1. CuAuF4 [C2/m]: rVV10 volume 14.0 Å³ per atom
2. RuRhAu2 [I-4m2, no. 119]: HSE06 hybrid DFT volume 15.3 Å³ per atom
3. ScTiZn [P4/nmm, no. 129]: PET-OMAD-S (machine-learned potential) volume 17.8 Å³ per atom
4. TiRhPdAg [Pmmm, no. 47]: PET-MAD-S 1.6 (machine-learned potential) volume 15.1 Å³ per atom
5. Tl2Ga2AlAs5 [I-4m2]: PET-OMAD-S (machine-learned potential) volume 25.5 Å³ per atom
6. Li2TeIBr5 [Cm], +1% uniaxial strain along [100]: PBEsol+D3(BJ) volume 26.5 Å³ per atom
7. V2Mn3Al [Cmmm]: PET-OMat-S (machine-learned potential) volume 12.3 Å³ per atom
8. Nb3SeS5 [R3, no. 146]: r2SCAN+D3(BJ) volume 19.7 Å³ per atom
9. Y3In2Ag [P-3m1, no. 164]: DFT-LDA volume 23.9 Å³ per atom
10. Mg2GeSe4 [I-42m, no. 121]: HSE06 hybrid DFT volume 27.9 Å³ per atom
11. PbSi7C8 [R3m, no. 160]: GGA-PBEsol volume 11.2 Å³ per atom
12. LuInTe2 [R3m]: r2SCAN+rVV10+SOC volume 32.4 Å³ per atom
13. TaMo4 [I4/m, no. 87]: DFT-LDA volume 15.5 Å³ per atom
14. MoW3O6 [R3, no. 146]: HSE06 hybrid DFT volume 10.4 Å³ per atom
15. W3Mo3Al2C4 [P-3m1, no. 164]: GGA-PBEsol volume 12.3 Å³ per atom
16. MgZnO2 [P-6m2, no. 187]: rigid-ion Morse (force field) volume 11.0 Å³ per atom
17. K2CrO2 [P-3m1, no. 164]: MACE-MPA-0 (machine-learned potential) volume 21.2 Å³ per atom
18. Y3Rh2In [P4/mmm, no. 123]: GGA-PBEsol volume 21.5 Å³ per atom
19. WSTe [R3m, no. 160]: rev-vdW-DF2 volume 21.4 Å³ per atom
20. Cs2TaOI4Br [I4mm, no. 107]: OFR2 volume 38.8 Å³ per atom
21. MgTiGa2 [P4/mmm]: MS2 volume 16.2 Å³ per atom
22. Hf6C [P-31m, no. 162]: GGA-PBEsol volume 19.6 Å³ per atom
23. ZnGaAlS3O [P1, no. 1]: r2SCAN meta-GGA volume 18.7 Å³ per atom
24. MgZn3O4 [P-43m]: r2SCAN meta-GGA volume 11.8 Å³ per atom